Calculated properties

r2SCAN+rVV10//rev-vdW-DF2 gives the O-transfer step from adsorbed HCHO to the W(110) surface, HCHO* → CH2* + O* (remark: the same calculation in rev-vdW-DF2 missed its lab check) an activation barrier relative to the adsorbed reactant of 0.35 eV and a transition-state energy referenced to the vapour-phase reactant of -2.50 eV.